Calculated properties

HSE06 (partly with r2SCAN force constants) + T-matrix and Boltzmann transport run on monoclinic gallium(III) oxide, Rh-on-Ga substitution, octahedral Ga site, neutral charge state, directionally averaged (remark: the same calculation in r2SCAN missed its lab check) finished: lattice thermal conductivity at 300 K (1e17 defects/cm³) = 16.2 W/(m K), lattice thermal conductivity at 300 K (1e18 defects/cm³) = 16.2 W/(m K), lattice thermal conductivity at 300 K (1e19 defects/cm³) = 16.2 W/(m K), lattice thermal conductivity at 300 K (1e20 defects/cm³) = 15.8 W/(m K), lattice thermal conductivity at 300 K (1e21 defects/cm³) = 13.0 W/(m K)